Formula & Space group & Case & Theory & Work function [eV] \\
\hline
Ti3IrN & Cmcm & (130) surface & DFT (PBEsol) & 4.2 \\
Ta5W4(109) & I4/mmm, #139 & - & r2SCAN meta-GGA & 4.9 \\
Sc3PN(131) & Cmcm, #63 & - & r²SCAN+rVV10 & 3.1 \\
La2Pd4Al3(101) & Cmce, #64 & - & r2SCAN meta-GGA & 3.8 \\
ZrPd6Tl(113) & P4/mmm, #123 & - & r2SCAN meta-GGA & 4.4 \\
ZrCuGe & Pnma & (112) surface & DFT (PBEsol) & 4.3 \\
Pd4GeSi & Pnma & (210) surface & r2SCAN meta-GGA & 4.8 \\
Hf2ZrGe2 & P4/mbm & (111) surface & r2SCAN meta-GGA & 4.2 \\
DyRh2P2 & P4/nmm & (111) surface & r2SCAN meta-GGA & 4.3 \\
hafnium monoboride (HfB) & Cmcm, #63 & (001) surface & r2SCAN meta-GGA & 3.2 \\
Ti3GaC(010) & Cmcm, #63 & - & DFT (PBEsol) & 4.1 \\
SrIr2Ge2(103) & I4/mmm, #139 & - & DFT (PBEsol) & 4.0 \\